At the r²SCAN level, zinc sulfide [P63/mmc] shows an E − EZB of 339.8 meV per atom.